Computed values

compound & symmetry & system & theory & result \\
\hline
TiMo3N4 & P-6m2 & - & GGA-PBE & D(E) averaged from about 0.2 eV below to about 0.2 eV above E$_{F}$ 0.459 states/eV per atom \\
AlBSb$_{2}$ & - & two-dimensional crystal & HSE06@PBE & calculated minimum vertical band gap 1.507 eV \\
ordered Cd$_{0.875}$Mg$_{0.125}$Se & No. 156 & - & GGA-PBEsol & hole conductivity effective mass (directional harmonic mean) 0.219 m₀ \\
ScY & No. 166 & - & GGA-PBEsol & D(E) averaged from about 0.2 eV below to about 0.2 eV above E$_{F}$ 1.582 states/eV per atom; average electron speed at the Fermi level 2.768 10⁵ m/s \\